TASK gives vacant O site near the boundary between non-crystalline ZrO2 and non-crystalline Al2O3 (1.9 Å into the amorphous Al2O3 from interface 1) (remark: one site in one model; shallow levels aren't counted; includes a wider rearrangement of the stack; a lower structure may be missing) a stable charge state at the a-ZrO2 VBM of 2 e and a q(EF = E_CBM), a-ZrO2 of 0.00 e.
HISS predicts that vacant O site near the boundary between non-crystalline ZrO2 and non-crystalline SiO2 (5.7 Å into the amorphous ZrO2 from interface 2, at a site bonded to 3 Zr) (remark: one site in one model; shallow levels aren't counted; a lower structure may be missing) has a stable charge state at the a-ZrO2 VBM of 2 e and a q(EF = E_CBM), a-ZrO2 of -2 e.